We ran DFT (PBE) on neutral V$_{S}$ in orthorhombic Tl$_{3}$NbS$_{2}$Se$_{2}$ (space group Fmm2, orthorhombic) (32-atom host supercell) and found that its total spin moment per cell is 2 μB and its largest local magnetic moment (spin contribution) is 0.995 μB.

We ran DFT (r2SCAN) on Ta$_{W}$ (site 3 of 3) in hexagonal W$_{2}$S$_{3}$Se (space group P-6m2, hexagonal) (Ta doping level: 25%) (remark: doubtful: the moment doesn't fit the electron count, so bands are partly filled on this k-mesh) and found that its total spin moment per cell is 0.531 μB and its largest local magnetic moment (spin contribution) is 0.307 μB.

When Si substituting for Ga (next to 1 As and 3 P) in InGa2PAs2 (space group P3m1) (1 in 8) is calculated with PW91 (remark: doubtful), the total spin moment per cell is 0.305 μB and the largest local magnetic moment (spin contribution) is 0.032 μB.

We ran DFT-LDA on O$_{N}$ (site 1 of 8) in monoclinic GeSi$_{5}$N$_{8}$ (space group Pm, monoclinic) (O doping level: 12.5%) and found that its total spin moment per cell is 1 μB and its largest local magnetic moment (spin contribution) is 0.594 μB.